Task: estimate the binary-encounter-Bethe (BEB) theory on G0W0 levels//ωB97X-D3(BJ) result for gaseous IrF2Cl2 (name: dichlorodifluoroiridium) (remark: not checked against measurements).
Answer: peak total electron-impact ionization cross section 14.0 Å² and electron energy at the peak of the ionization cross section 84 eV